DFT results

Compound  Case  Method  Remark  Core-level In 3d binding-energy shift (relative to its element's mean in the defect-free film) [eV]
a-InGaZnO4  In atom (with a share of the trapped electrons; neighbours O at 2.18, 2.19, 2.33, 2.35 and 2.49 Å; nearest metal In at 2.94 Å; 5.32 Å from the defect) at interstitial H (charge -1; as a hydroxyl; nearest metals Zn at 2.3 Å, Ga at 2.4 Å, Zn at 2.6 Å, Ga at 2.7 Å and Zn at 2.7 Å)  LAK ΔSCF on r2SCAN geometries  not checked against measurements; a learned potential made the glass; the structure isn't a minimum in HSE06; it may ionize in a larger cell; metals trap two of the electrons, and in HSE06 such forms are almost never as stable as charge +1; includes a lasting rearrangement of the glass; without the cell's charged background, about 0.2 eV higher per unit of positive charge  -0.50